{"compound": "B₂CS", "space_group": "R3m, No. 160", "system": "(11-20) face, 7.2 Å film", "method": "PBEsol", "ionization energy [eV]": 4.8}
{"compound": "CoAl7", "space_group": "C2/m", "method": "PBEsol", "lowest zone-center optical phonon frequency (negative if imaginary) [cm^-1]": 98.83}